First-principles data

Within r2SCAN, interstitial carbon diffusion in polar orthorhombic HfO2 (q=-2) (remark: this method missed its lab check) is found to have an E_mig for diffusion along [0 0 1] of 1.14 eV.
Within RPA+ on HSE06's orbitals, diffusion of silicon-site antimony via silicon vacancies in 4H-SiC (q=-2, unpaired electrons: 1) (remark: The program warned of gap_may_close and lost_moment; this method missed its lab check) is found to have an energy barrier E_mig for migration at least along [1 2 0] of 2.75 eV.